Computed values

SnSr₂BaN in P4/mmm, No. 123 by DFT-PBEsol -> formation energy -0.66 eV per atom
BaLaBS4 in C2/m by DFT (r2SCAN) -> formation energy -1.86 eV per atom
Bi₃CaSr in C2/c, No. 15 by BEEF-vdW -> formation energy -0.62 eV per atom
ScTi5 in P-62m by DFT (r2SCAN) -> formation energy 0.03 eV per atom
GaNi₂Sc₂ in Immm, No. 71 by DFT-PBEsol -> formation energy -0.63 eV per atom
Pb₅SSe₃Te in I4mm, No. 107 by rVV10 (remark: doubtful: it includes the strain energy of another functional's geometry) -> formation energy -0.55 eV per atom
AlPt₅Si in P4/mmm, No. 123 by DFT-PBEsol -> formation energy -0.72 eV per atom
ZnSr₂O₃ in Immm, No. 71 by DFT (r2SCAN) -> formation energy -2.45 eV per atom